Computed values

[Zn(H2O)6]²⁺ + C3H10N2 = [Zn(C3H10N2)(H2O)4]²⁺ + 2 H2O (aqueous), ligand, in any protonation state: 1,3-diaminopropane by ωB97M-V/C-PCM//B3LYP-D4 with no outer waters (remark: the same calculation in ωB97M-V/SMD missed its lab check) => log K for binding at 25 °C 12.8